Calculated properties

Q: What does HSE06 give for CoMn [Pm-3m] (remark: doubtful)?
A: The volume is 14.1 Å^3/atom.

Task: estimate the LAK result for TiPd2 [I4/mmm].
Answer: volume 16.2 Å^3/atom

Q: What does SevenNet-l3i5 (machine-learned potential) give for SrGeN2 [I-42d]?
A: The volume is 14.8 Å^3/atom.

Task: estimate the r²SCAN+D3(BJ)-ATM result for Mo6RuAg [Pm-3].
Answer: volume 15.4 Å^3/atom